DFT results

With ωB97M(2)//PBE0-D3(BJ), we obtain for the gas-phase reaction Hf(iPr)4 → Hf(iPr)3 + iPr (remark: not checked against measurements) a reaction enthalpy for bond cleavage at 298 K of 312.7 kJ/mol.

With ωB97M(2)//PBE0-D3(BJ), we obtain for the gas-phase reaction PMe2(NiPr2) → PMe2 + NiPr2 (remark: not checked against measurements) a reaction enthalpy for bond cleavage at 298 K of 293.3 kJ/mol.

With ωB97M-V//PBE0-D3(BJ), we obtain for the gas-phase reaction ZrCp2I2 → ZrCp2I + I (remark: not checked against measurements) a reaction enthalpy for bond cleavage at 298 K of 269.8 kJ/mol, a free energy change ΔG for the reaction at 298 K, 1 bar of 228 kJ/mol, a free energy change ΔG for the reaction at 500 K, 1 bar of 198 kJ/mol and a free energy change ΔG for the reaction at 700 K, 1 bar of 170 kJ/mol.

With PBE0-D3(BJ), we obtain for the gas-phase reaction TaCl4(NH2) → TaCl3(NH2) + Cl a reaction enthalpy for bond cleavage at 298 K of 379.7 kJ/mol and a ΔS(298 K, 1 bar) for the reaction of 159 J/(mol K).